First-principles data

| formula | symmetry | system | theory | E_strain [meV atom⁻¹] | average in-plane normal stress (+ tensile, − compressive) [GPa] |
|---|---|---|---|---|---|
| Co₉Mo | P-6m2, #187 | biaxially strained by -0.8% in the (0001) plane | SevenNet-0 (machine-learned potential) | 1.936 | -3.293 |